freestanding (111)-oriented HfO$_2$ thin film 6 cation layers thick, cut from the ferroelectric orthorhombic Pca2_1 phase, polar axis c, with 1 × (OH⁻ added on the positive face and H⁺ added on the negative face), doped with 1 Al for Hf and 1 interstitial H per 45 Å² cell, dopants in the outermost cation layer at the polarization's negative face by r2SCAN+rVV10 (remark: not checked against measurements; includes a lasting rearrangement of the host) => solution energy (corundum and H$_2$O consumed, monoclinic HfO$_2$ formed) -0.213 eV per Al